Calculated properties

- Ni5B16 (space group Pmma): r²SCAN interband part of Im ε(ω) at a photon energy of 3 eV 12, interband part of Im ε(ω) at a photon energy of 5 eV 8.1
- AlTe (space group P-3m1): r²SCAN+rVV10 Pugh's ductility index (B/G) 1.66, longitudinal wave speed cL 3.28 km s⁻¹, shear sound velocity 1.90 km s⁻¹, mean sound velocity vm 2.10 km s⁻¹, θ_Debye 199 K, minimum phonon thermal conductivity 0.40 W m⁻¹ K⁻¹